First-principles data

compound	functional	W_sep [J/m^2]	minimum interfacial distance [angstrom]	interface dipole (ID) [eV]
Pm-3m K3OI(110) on I-42d CuInSe2(110), fit 2	r2SCAN+rVV10	0.415	3.19	-2.66
HfO₂(011) (Pbca) with an AlGaN₂(100) (Pmc2₁) [wurtzite (11-20)] overlayer, coincidence cell 2	r2SCAN+rVV10	2.16	1.80	0.972